Sc3Co2 (P-3m1) was studied in r2SCAN meta-GGA, where its plasma frequency ωp equals 2.54 eV, its root-mean-square Fermi velocity equals 2.56 ×10⁵ m/s, its bulk resistivity × electron mean free path equals 21.6 ×10⁻¹⁶ Ω m², its lowest plasma frequency ωp equals 2.46 eV, its largest principal value of ωp equals 2.71 eV and its best-axis ρλ equals 19.1 ×10⁻¹⁶ Ω m².
FePdPt2 (R3m) was studied in r2SCAN meta-GGA, where its plasma frequency ωp equals 6.52 eV, its root-mean-square Fermi velocity equals 5.49 ×10⁵ m/s, its bulk resistivity × electron mean free path equals 7.34 ×10⁻¹⁶ Ω m², its lowest plasma frequency ωp equals 4.01 eV, its largest principal value of ωp equals 7.47 eV and its best-axis ρλ equals 5.68 ×10⁻¹⁶ Ω m².
Within r2SCAN meta-GGA, TaFeSi (Cmcm) is found to have a plasma frequency ωp of 2.73 eV, a root-mean-square Fermi velocity of 2.89 ×10⁵ m/s, a bulk resistivity × electron mean free path of 20.6 ×10⁻¹⁶ Ω m², a lowest plasma frequency ωp of 2.38 eV, a largest principal value of ωp of 3.05 eV and a best-axis ρλ of 16.1 ×10⁻¹⁶ Ω m².
CaRu2C2 (I4/mmm) was studied in r2SCAN meta-GGA, where its plasma frequency ωp equals 3.44 eV, its root-mean-square Fermi velocity equals 4.29 ×10⁵ m/s, its bulk resistivity × electron mean free path equals 19.0 ×10⁻¹⁶ Ω m², its lowest plasma frequency ωp equals 2.15 eV, its largest principal value of ωp equals 3.92 eV and its best-axis ρλ equals 15.0 ×10⁻¹⁶ Ω m².
Within r2SCAN+rVV10, Bi4As3 (R-3m) is found to have a plasma frequency ωp of 7.19 eV, a root-mean-square Fermi velocity of 11.1 ×10⁵ m/s, a bulk resistivity × electron mean free path of 11.2 ×10⁻¹⁶ Ω m², a lowest plasma frequency ωp of 6.83 eV, a largest principal value of ωp of 7.88 eV and a best-axis ρλ of 9.42 ×10⁻¹⁶ Ω m².
Ca2Au15Sb2 (R-3m) was studied in r2SCAN meta-GGA, where its plasma frequency ωp equals 4.06 eV, its root-mean-square Fermi velocity equals 6.78 ×10⁵ m/s, its bulk resistivity × electron mean free path equals 21.5 ×10⁻¹⁶ Ω m², its lowest plasma frequency ωp equals 3.44 eV, its largest principal value of ωp equals 5.07 eV and its best-axis ρλ equals 14.7 ×10⁻¹⁶ Ω m².
Within r2SCAN meta-GGA, Pt6AgSb (Fm-3m) is found to have a plasma frequency ωp of 4.15 eV, a root-mean-square Fermi velocity of 4.23 ×10⁵ m/s and a bulk resistivity × electron mean free path of 13.6 ×10⁻¹⁶ Ω m².
Within r2SCAN meta-GGA, ScAu2Ga (P63/mmc) is found to have a plasma frequency ωp of 4.41 eV, a root-mean-square Fermi velocity of 5.05 ×10⁵ m/s, a bulk resistivity × electron mean free path of 14.4 ×10⁻¹⁶ Ω m², a lowest plasma frequency ωp of 3.38 eV, a largest principal value of ωp of 4.84 eV and a best-axis ρλ of 13.0 ×10⁻¹⁶ Ω m².